Calculated properties

SCAN gives CsGaBr6 in P1 (remark: doubtful) a hole effective mass (harmonic mean over directions) of 1.983 m_e.